Calculated properties

| Formula | Space group | Case | Theory | Remark | ⁹¹Zr Fermi contact term A_iso [MHz] |
|---|---|---|---|---|---|
| ordered Hf0.5Zr0.5O2 | Pc | W-vacancy pair (W_Hf–V_O), polar orthorhombic phase, Hf and Zr in alternate (001) planes, charge +3, spin 1/2, on the O site with 2 Hf and 2 Zr at a mean 2.19 Å, about C1 symmetry, nucleus: Zr with 7 O at 2.03 to 2.32 Å, 3.4 Å from the atom with the most spin | r2SCAN on HSE06 geometries | hardly checked against measurements for such a metal; the isotropic part is numerically unsure by about 3 MHz; the isotropic part lacks core polarization; in a test radical the isotropic part was over 25% off the all-electron value | -22.8 |
| monoclinic ZrO2 | - | Nb-O pair (Nb_Zr–O_i), charge -2, spin 1/2, about C1 symmetry, nucleus: Zr with 8 O at 2.08 to 2.52 Å, 3.39 Å from the atom with the most spin | r2SCAN on HSE06 geometries | hardly checked against measurements for such a metal; the isotropic part is numerically unsure by about 3 MHz; the isotropic part lacks core polarization; in a test radical the isotropic part was over 25% off the all-electron value | -11.3 |